(2×2)-O/Ru(0001) (0.25 ML, hcp hollow), O atom (in C12H9Co2O6; bonded to C, and to Ru of the surface; O-C 1.28 Å, O-surface Ru 2.11 Å) of reacted dicobalt hexacarbonyl tert-butylacetylene (split into C12H9Co2O6 (on O and Ru) and H (on Ru)), adsorbed at a surface density of 0.57 × 10¹⁴ per cm² | RPBE ΔSCF on r2SCAN+rVV10 geometries (remark: not checked against measurements; other products may be lower) | core-level O 1s binding-energy shift (relative to O bonded to C in gaseous CCTBA, after adding the adsorbate-free surface's work function) -3.74 eV
the reaction Al(CH2CHCH2)(N(CH3)2)* → Al(N(CH3)2)* + CH2CHCH2* on Al-terminated Ni2Al3(10-11) | optB88-vdW//rev-vdW-DF2 (remark: this method puts whole depositions too far uphill) | reaction energy (each species adsorbed separately) 0.07 eV
α-cristobalite SiO2(101) with 4.9 Q³ silanols/nm², surface O atom (bonded to H and Si, and to Mg of the adsorbate; 0.5 Å below the adsorbate-free surface's top heavy atom) beside the adsorbed product of the step O-Mg(EtCp)* + O3 → O-Mg(EtCpO3)* (earlier: Mg(EtCp)2 binds at O-H and loses EtCp as EtCpH), adsorbed at a surface density of 0.61 × 10¹⁴ per cm² | PBEsol ΔSCF on r2SCAN+rVV10 geometries (remark: its lab check passed, but had no case like this; the product may have lower forms) | core-level O 1s binding energy (from the vacuum level of the adsorbate-free surface, calibrated to one measured line) 538.16 eV | core-level O 1s binding-energy shift (relative to the substrate's own line) 0.22 eV
vitreous Al2SiO5, reaction Si-O + HCl → Si-Cl + H-O of one molecule with one Si-O bond, at one 1.57 Å bond chosen for a low-energy saddle point, where the Si under attack has 4 O neighbours and the leaving O has 1 Si and 1 Al, its other bond lying at 134° to this one | PBE0-D3(BJ) on r2SCAN+rVV10 geometries (remark: barely checked against measurements; a learned potential made the glass; probably about 0.2 eV too low, to judge by coupled cluster on molecules; the search is unsure in glasses with a metal; the attacked bond doesn't fully break; includes a lasting rearrangement of the glass) | transition-state energy (relative to the free gas and the empty glass) 0.88 eV
HfO2/GaN(0001) interface with a nearby nitrogen vacancy, 1.5 Å into the GaN from interface 1, the Ga face, (0001), of GaN against HfO2, total charge +2, reaction: H in the N vacancy → the vacancy + H on a nearby anion | HISS (remark: one path at one site in one model; an end point may not be fully relaxed; the products have a lower arrangement; not checked against measurements) | reverse barrier 1.02 eV
hydroxylated rutile SnO2(110), with 4.7 terminal OH and 4.7 bridging OH per nm², etch step *Sn + *OH + HCl(g) + H2O(g) → *Sn-Cl + H2O(g) + H2O(g) (HCl turning OH into H2O, with H2O as the proton's relay), cell area 1.29 nm² | HSE06-D3(BJ)//r2SCAN+rVV10 (remark: sensitive to the slab's thickness) | calculated gap of the thin slab with its surface states (before the step) 3.36 eV | highest occupied level of the slab (before the step, relative to vacuum) -8.41 eV | lowest unoccupied level of the slab (before the step, relative to vacuum) -5.05 eV | calculated gap of the thin slab with its surface states (after the step, with any gaseous product gone) 3.21 eV | highest occupied level of the slab (after the step, with any gaseous product gone, relative to vacuum) -8.47 eV | lowest unoccupied level of the slab (after the step, with any gaseous product gone, relative to vacuum) -5.26 eV
Ni–ligand bond scission in Ni(CH3CH(CH3)NC(CH3)NC(CH3)CH3)* forming Ni* and CH3CH(CH3)NC(CH3)NC(CH3)CH3* on NiAl(100) with Al termination | optB88-vdW//rev-vdW-DF2 (remark: the same calculation in rev-vdW-DF2 missed its lab check; an earlier saddle may be higher) | activation barrier from the adsorbed reactant 0.98 eV
zinc-blende gallium(III) arsenide in F-43m, gallium–sulfur defect pair (Ga_{As}–S_{As}), Cs-symmetric defect, net charge -1 | DFT (r2SCAN) | mean distance from S to 3 Ga neighbours (for the defect's S, 64-site cell, one k-point) 2.459 Å | net spin moment 0 μB